r2SCAN+rVV10 predicts that C10H12CuN8S2 in P21/c has a bulk elastic modulus of 16 GPa.

r2SCAN predicts that ordered Hf₀.₂₅Ti₀.₇₅ in Pmmn has a DOS at the Fermi level (SOC included) of 0.84 per eV per atom and a SOC-corrected cohesive energy of 4.96 eV atom⁻¹.

r2SCAN predicts that Ta5Ni4P4 in I4/m has an EFG tensor eigenvalue V_zz for Ni of -2.54 ×10²¹ V/m², an EFG asymmetry (Ni) of 0.38, a size of the Ni NMR quadrupolar coupling C_Q of 9.95 MHz, a highest pure quadrupole resonance frequency of nickel of 5.09 MHz, an EFG tensor eigenvalue V_zz for P of 1.41 ×10²¹ V/m² and an EFG asymmetry (P) of 0.94.

r2SCAN+rVV10 predicts that Bi1 Cd1 Sb1 in C2/m has a spectral reflectance R(λ) at 450 nm of 77 %, a spectral reflectance R(λ) at 550 nm of 80 %, a spectral reflectance R(λ) at 633 nm of 82 % and a spectral reflectance R(λ) at 650 nm of 83 %.